Computed values

[WC] Al2 As1 Ga1 Sb2 (Imm2) (remark: doubtful): electron effective mass m* = 0.05 mₑ
[r²SCAN] Al2 As1 Sb1 (P3m1): electron effective mass m* = 0.13 mₑ
[WC] Al3P2As (P3m1): electron effective mass m* = 0.32 mₑ
[LDA] SnGeO3 (Amm2): electron effective mass m* = 0.37 mₑ
[GGA-PBEsol] O4 Si1 Sn1 (C2/m): electron effective mass m* = 0.29 mₑ
[GGA-PBE] Al1 As2 Ga2 P1 (Pm): electron effective mass m* = 0.07 mₑ
[LDA] S3 Se1 Sn2 (Cm), at a pressure of 3 GPa (remark: doubtful): electron effective mass m* = 0.28 mₑ
[GGA-PBE] Ba2 Hf2 O5 S1 (I4/mmm), -1.5% uniaxial strain parallel to [110]: electron effective mass m* = 0.43 mₑ
[GGA-PBE] Ge1 Hf2 O8 Si1 (R3m): electron effective mass m* = 0.71 mₑ
[LDA] Br4 C1 Mg4 (I4/mmm): electron effective mass m* = 0.12 mₑ
[revPBE+D3] magnesium cadmium zinc sulfide Mg6CdZnS8 (Cmmm): electron effective mass m* = 0.31 mₑ
[PBE+D3(BJ)] O8 Si3 Sn1 (R3m): electron effective mass m* = 0.76 mₑ
[GGA-PBEsol] Al1 La1 O6 Pb1 Ti1 (P42/mmc), under biaxial strain of -1% in the (001) plane (remark: doubtful): electron effective mass m* = 1.30 mₑ
[rev-vdW-DF2] tungsten molybdenum sulfide W3MoS8 (P-6m2) (remark: doubtful): electron effective mass m* = 0.60 mₑ
[RPBE] H1 Na1 S1 (Pbcm): electron effective mass m* = 0.36 mₑ
[GGA-PBE] 4H-SiC, under biaxial strain of -1% in the (10-10) plane: electron effective mass m* = 0.35 mₑ [lab value: unstrained SiC (4H, P63mc): electron mass = 0.36 m_e (300 K)]